compound & functional & remark & result \\
\hline
Fm-3m PbS(111) on F-43m GaAs(111)B, fit 3 & r2SCAN+rVV10 with HSE06 band edges & - & valence offset (film less substrate) -0.493 eV; conduction offset (film less substrate) -1.35 eV \\
Si₀.₈P₀.₂O₂.₁/4H-SiC heterojunction & r2SCAN & a learned potential made the glass & insulator density 2.18 g/cm³; insulator's optical permittivity 2.10 \\